Calculated properties

Li2NiMn3O8 in P4_332, No. 212 / r2SCAN+U / other spins edge below the valence band top 0.50 eV / other spins edge above the conduction band bottom 0.68 eV
K2Li2PuS4 in C2/m, No. 12 / r²SCAN / electrons per atom (filled shells, K 3p) 6.0 / band centre from the valence band top (filled shells, K 3p) -13.23 eV / electrons per atom (filled shells, Pu 6d) 2.4 / electrons per atom (filled shells, Pu 5f) 5.0 / band centre from the valence band top (filled shells, Pu 5f) -1.10 eV / electrons per atom (filled shells, S 3p) 4.9
CaGa4 in C2/m, No. 12 / r²SCAN / electrons per atom (filled shells, Ga 4s) 1.1 / band centre from the Fermi level (filled shells, Ga 4s) -6.97 eV / electrons per atom (filled shells, Ga 4p) 2.3 / band centre from the Fermi level (filled shells, Ga 4p) -3.84 eV
BaPdThSe3 in Cmcm, No. 63 / r2SCAN+rVV10 / mean Bader basin volume (Ba) 26.4 Å³ / mean Bader basin volume (Pd) 21.1 Å³ / mean Bader basin volume (Th) 21.4 Å³ / mean Bader basin volume (Se) 30.3 Å³